{"compound": "PdAsP", "space_group": "Cc", "method": "LDA", "average distance from As to its 4 nearest neighbors [angstrom]": 2.373, "average distance from P to its 4 nearest neighbors [angstrom]": 2.316}
{"compound": "In2GaAlSb3As", "space_group": "#6", "method": "LDA", "average distance from As to its 4 nearest neighbors [angstrom]": 2.586, "average distance from Sb to its 4 nearest neighbors [angstrom]": 2.704}
{"compound": "Ga6Sb4AsP", "space_group": "#8", "method": "r²SCAN", "average distance from As to its 4 nearest neighbors [angstrom]": 2.485, "average distance from P to its 4 nearest neighbors [angstrom]": 2.408}
{"compound": "Al5InAs3P3", "space_group": "P1", "method": "GGA-PBEsol", "average distance from As to its 4 nearest neighbors [angstrom]": 2.480}